## Ag2CdSiTe3S [Cm, monoclinic]
HSE06 + SOC results
ratio of electrical conductivity to relaxation time along the highest-conductivity axis at 600 K without doping: 7.6e-05 ×10¹⁸ per Ω m s
ratio of electrical conductivity to relaxation time along the highest-conductivity axis at 900 K without doping: 0.0061 ×10¹⁸ per Ω m s
intrinsic conductivity per relaxation time σ/τ at 600 K along the second most conductive axis: 5.6e-05 ×10¹⁸ per Ω m s
intrinsic conductivity per relaxation time σ/τ at 900 K along the second most conductive axis: 0.0042 ×10¹⁸ per Ω m s
σ3/τ (undoped, 600 K): 4.8e-05 ×10¹⁸ per Ω m s
σ3/τ (undoped, 900 K): 0.0037 ×10¹⁸ per Ω m s

## Sr6HoSc(BO3)6 [R-3, rhombohedral], for T = 600 K
r2SCAN results
grain-interior phonon thermal conductivity parallel to a at 100 nm grain size: 0.98 W/(m K)
single-grain lattice thermal conductivity κl (b axis, 100 nm grain): 0.98 W/(m K)
grain-interior phonon thermal conductivity parallel to c at 100 nm grain size: 1.1 W/(m K)

## Sr2ZrGeO6 [Fm-3m, cubic], electrons in the conduction band
HSE06 + SOC results
absolute Seebeck coefficient S(T = 300 K) at doping level N = 1e+18 cm⁻³: -575 μV/K
absolute Seebeck coefficient S(T = 300 K) at doping level N = 1e+19 cm⁻³: -379 μV/K
absolute Seebeck coefficient S(T = 300 K) at doping level N = 1e+20 cm⁻³: -196 μV/K
absolute Seebeck coefficient S(T = 300 K) at doping level N = 1e+21 cm⁻³: -70 μV/K

## K2BaMo2O8 [R-3m, rhombohedral]
r2SCAN results
remark: has imaginary modes; without LO-TO splitting
ω_max(Γ): 919 cm-1

## CaWON2 [P1, triclinic]
r2SCAN results
remark: without LO-TO splitting
ω_max(Γ): 1067 cm-1

## Ga2GeO4 [Ama2, orthorhombic]
r2SCAN results
average on-site IFC (Ga): 370 N/m
average on-site IFC (Ge): 198 N/m
average on-site IFC (O): 246 N/m

## Be2(BO3)(OH)·H2O [P1, triclinic], for T = 300 K
r²SCAN+rVV10 results
third-order anharmonic force in classically sampled thermal configurations as a percent of the harmonic force: 16
four-phonon share of heat-carrying phonon scattering in per cent: 18
percentage contribution of tunneling to thermal conductivity: 5

## HgZnS2 [I-42d, tetragonal], electrons in the conduction band
r²SCAN + SOC results
maximum S²σ/τ at room temperature: 1.3 ×10¹⁰ W/(m K² s)
maximum S²σ/τ at 600 K: 3.6 ×10¹⁰ W/(m K² s)
maximum S²σ/τ at 900 K: 6.6 ×10¹⁰ W/(m K² s)

## KPd2O3 [R-3m, rhombohedral]
r²SCAN + SOC results
remark: The undoped crystal's own electrons and holes change the coefficient by 10 μV/K or more up to 10¹⁹ per cm³ at 600 K and up to 10²⁰ at 900 K, and the second set's often at heavier doping and lower temperature too. Those values hang on the gap, and on giving electrons and holes the same relaxation time. r2SCAN usually makes a gap too narrow. HSE06 gives these bands a gap of 1.71 eV
intrinsic σ/τ along the a axis at room temperature: 0.00044 ×10¹⁸ per Ω m s
intrinsic σ/τ along the a axis at 600 K: 0.14 ×10¹⁸ per Ω m s
intrinsic σ/τ along the a axis at 900 K: 1.1 ×10¹⁸ per Ω m s
intrinsic σ/τ along c at room temperature: 8.3e-06 ×10¹⁸ per Ω m s
intrinsic σ/τ along c at 600 K: 0.0020 ×10¹⁸ per Ω m s
intrinsic σ/τ along c at 900 K: 0.012 ×10¹⁸ per Ω m s

## KNaThF6 [P-3, trigonal]
r2SCAN results
maximum phonon frequency: 482 cm-1
frequency of the highest longitudinal optical (LO) mode at the Γ point: 482 cm-1
centroid of the phonon DOS: 222 cm-1
TD derived from the average phonon frequency: 426 K
max. phononic bandgap width: 8 cm-1
zero-point vibrational energy: 41.3 meV atom⁻¹

## CdI2-type SnSe2, Se 3d core-level photoemission, reference: 2H-NbSe2, in space group 194
r2SCAN results
binding energy with respect to the top of the valence band: 52.85 eV
XPS binding energy shift: -0.25 eV
initial-state shift: -0.50 eV
final-state contribution to the core-level shift: 0.25 eV

## BaAu2GeSe2S2 [C2, monoclinic]
r²SCAN and r²SCAN+rVV10 results
static dielectric constant: 12.2

## Cr2(PO4)(P2O7) [C2/c, monoclinic], for T = 600 K
r²SCAN+U results
third-order anharmonic force in classically sampled thermal configurations as a percent of the harmonic force: 20
four-phonon share of heat-carrying phonon scattering in per cent: 25
percentage contribution of tunneling to thermal conductivity: 24

## SnN2 [Pa-3]
r2SCAN results
remark: without LO-TO splitting
ω_max(Γ): 880 cm-1

## Mg2Cd2TeSe3 [C2, monoclinic]
r²SCAN+rVV10 and r²SCAN results
maximum longitudinal piezoelectric modulus e: 0.24 C/m²
largest longitudinal piezoelectric charge coefficient: 5.5 pC/N
largest shear piezoelectric strain coefficient: 9.7 pC/N
magnitude of the hydrostatic piezoelectric coefficient dh: 0.2 pC/N
maximum g33 over all directions: 73.2 mV m/N
max. coupling kt²: 1.0 %

## AgCu2TaSe4 [P-42m, tetragonal], for T = 300 K
r²SCAN+rVV10 results
median heat-carrier MFP: 100 nm
median speed of heat-carrying phonons: 1.6 km s⁻¹
median τ of heat-carrying phonons: 57 ps

## Na3AlF6 [Immm, orthorhombic], electrons in the conduction band
r²SCAN + SOC results
absolute Seebeck coefficient S(T = 600 K) at doping level N = 1e+18 cm⁻³: -516 μV/K
absolute Seebeck coefficient S(T = 600 K) at doping level N = 1e+19 cm⁻³: -319 μV/K
absolute Seebeck coefficient S(T = 600 K) at doping level N = 1e+20 cm⁻³: -140 μV/K

## ZnIn2SnP4 [I-42m]
r2SCAN results
rms atomic displacement of zinc per Cartesian direction at 298 K: 0.104 angstrom
rms atomic displacement of indium per Cartesian direction at 298 K: 0.097 angstrom
rms atomic displacement of tin per Cartesian direction at 298 K: 0.089 angstrom
rms atomic displacement of phosphorus per Cartesian direction at 298 K: 0.090 angstrom

## Sm3CuSiS7 [P6_3, hexagonal]
r2SCAN results
remark: signs depend on the cell's orientation
piezoelectric coefficient e14: -0.08 C/m²
piezoelectric coefficient e15: -0.25 C/m²
piezoelectric coefficient e31: -0.42 C/m²
piezoelectric coefficient e33: 0.92 C/m²

## K2CdSn [Cmcm]
r2SCAN results
rms atomic displacement of potassium per Cartesian direction at 298 K: 0.192 angstrom
rms atomic displacement of cadmium per Cartesian direction at 298 K: 0.168 angstrom
rms atomic displacement of tin per Cartesian direction at 298 K: 0.154 angstrom

## YN [P6_3/mmc, hexagonal], for T = 600 K
r2SCAN results
median group speed of heat-carrying modes in the direction of poorest heat conduction: 2.7 km s⁻¹
median phonon lifetime (heat-carrying modes, minimum-κ direction): 14 ps

## half-Heusler TiRhSb, for T = 300 K
r2SCAN results
median heat-carrier MFP: 110 nm
median speed of heat-carrying phonons: 2.7 km s⁻¹
median τ of heat-carrying phonons: 31 ps

## Bi2NiZrO6 [P2_1/c, monoclinic], for T = 300 K
r²SCAN+U results
grain-interior phonon thermal conductivity parallel to a at 100 nm grain size: 1.5 W/(m K)
single-grain lattice thermal conductivity κl (b axis, 100 nm grain): 1.4 W/(m K)
grain-interior phonon thermal conductivity parallel to c at 100 nm grain size: 1.4 W/(m K)

## Sr2WN3 [P-1, triclinic], electrons in the conduction band
r²SCAN + SOC results
remark: The undoped crystal's own electrons and holes change the coefficient by 10 μV/K or more up to 10¹⁸ per cm³ at 900 K, and the second set's often at heavier doping and lower temperature too. Those values hang on the gap, and on giving electrons and holes the same relaxation time. r2SCAN usually makes a gap too narrow. HSE06 gives these bands a gap of 1.71 eV
absolute Seebeck coefficient S(T = 600 K) at doping level N = 1e+18 cm⁻³: -612 μV/K
absolute Seebeck coefficient S(T = 600 K) at doping level N = 1e+19 cm⁻³: -414 μV/K
absolute Seebeck coefficient S(T = 600 K) at doping level N = 1e+20 cm⁻³: -223 μV/K
absolute Seebeck coefficient S(T = 600 K) at doping level N = 1e+21 cm⁻³: -71 μV/K